Computed values

We ran SevenNet-l3i5 (machine-learned potential) on a two-dimensional crystal of PdTaNbSe6 (palladium tantalum niobium selenide) and found that its formation energy is -0.7 eV atom⁻¹.

We ran PBE+D3(BJ) on wurtzite BeTe (space group P63mc) and found that its formation energy is -0.3 eV atom⁻¹.